Computed values

crystal  space group  system  method  remark  result  experiment
zirconium titanate (ZrTiO4)  I-4m2, no. 119  neutral zirconium monovacancy (V_Zr), (001) biaxial strain ε = -1%, 30-atom cell, relative to the pure elements  MACE-MPA-0 (machine-learned potential)  -  defect formation energy 14.30 eV  -
rock salt tin telluride  Fm-3m, no. 225  -  LDA+SOC  doubtful: it includes the strain energy of another functional's geometry  energy of formation -0.28 eV per atom  formation enthalpy = -61.3 kJ/mol, or -0.318 eV/atom (298 K)
FeMo2 (11-20) surface  P-3m1, no. 164  film 8.7 angstroms in thickness  DFT-PBEsol  -  net moment 0.80 μB per atom  -
Sc3AlN4  Pm-3m  neutral O interstitial, 32-atom cell  DFT-PBEsol  -  largest shift of a host atom 0.528 Å  -
molybdenum (Mo)  -  neutral nitrogen interstitial (N_i), 32-atom supercell, elemental reference states  DFT-PBEsol  -  defect formation energy 0.40 eV  -
TiIrO4  Pmmm, no. 47  -  DFT-PBE  -  lattice constant a 3.082 Å; lattice constant b 6.451 Å; lattice constant c 6.535 Å  -
WNi4  I4/m  (110) surface, 12.0 Å film  revPBE  doubtful: it includes the strain energy of another functional's geometry  surface energy 2.40 J/m²  -
SnSi4C3Ge2 (11-20) surface  P3m1, no. 156  film 3.5 angstroms in thickness  DFT-PBEsol  -  surface energy 0.63 J/m²  -
clausthalite (lead selenide)  -  (110) surface, film 8.6 angstroms in thickness  DFT-PBEsol  -  theoretical band gap 1.02 eV  bulk PbSe (cubic, Fm-3m): band gap = 0.27 eV (300 K)
Sn4TeS3Se4  P3m1, no. 156  2D form, layer number N = 1  revPBE+D3(BJ)  -  cleavage energy 0.57 J/m²  -
SnSi3 (100) surface  Pmn21, no. 31  d_slab = 10.1 Å, hydrogen termination  WC  -  ionization potential 4.59 eV  -
In2Sb2TeSe5  -  2D form  DFT-PBE  doubtful  ionization potential 5.32 eV  -
HfZr3 (0001) surface  P63/mmc, no. 194  film 5.1 angstroms in thickness  DFT-PBE  -  work function 3.59 eV  -
stishovite (SiO2)  P42/mnm  (100) surface, 6.3 Å film  DFT-PBEsol  -  mean distance to the nearest neighbour 1.728 Å; distance between the film's outermost nuclei 5.978 Å; shortest distance between two atoms 1.692 Å  -
HfSnO4 (010) surface  Pnc2, no. 30  film 9.8 angstroms in thickness  DFT (LDA)  doubtful: it includes the strain energy of another functional's geometry  surface energy 2.22 J/m²  -
dicobalt boride (Co2B)  I4/mcm, no. 140  (101) surface, film 8.1 angstroms in thickness  DFT-PBE  -  net moment 0.72 μB per atom  -
MgZnSnSiN4  I-4  -  vdW-DF2  doubtful: it includes the strain energy of another functional's geometry  energy of mixing from Mg2SnSiN4 and Zn2SnSiN4 in the I-4 structure -5.295 meV/atom  -
CoNiCu (11-20) surface  P3m1, no. 156  film 4.9 angstroms in thickness  DFT-PBEsol  -  mean distance to the nearest neighbour 2.364 Å; distance between the film's outermost nuclei 3.663 Å; shortest distance between two atoms 2.328 Å  -
CdI2-type MgBr2  P-3m1  -  PBE+D3(BJ)  -  mean electronic relative permittivity 3.433; long-wavelength refractive index (mean over directions) 1.853; birefringence (extraordinary less ordinary index) -0.092  -
W2MoSi6 (100) surface  C2/m, no. 12  film 11.7 angstroms in thickness  DFT-PBEsol  -  density of states within about 0.2 eV of the Fermi level 0.459 states/eV per atom  -
Si2CGe  Pmn21  (100) surface, 6.7 Å film  DFT (LDA)  -  electron affinity 4.72 eV  -
Mo3Ru3Co  R3m, no. 160  -  DFT-PBEsol  -  density of states within about 0.2 eV of the Fermi level 1.153 states/eV per atom; spin polarisation near the Fermi level -11.74 %; largest spin moment on one atom 0.796 μB  -
Ga6P3As2Sb  P3m1, no. 156  -  DFT-PBE  -  lattice constant a 4.023 Å; lattice constant c 19.95 Å  -
monoclinic ZrO2  P21/c  (010) surface, 7.9 Å film  DFT-PBE  -  surface energy 2.19 J/m²  ZrO2 (monoclinic, P21/c): mean surface energy = 1.9 J/m² (surface enthalpy, derived from experimental data)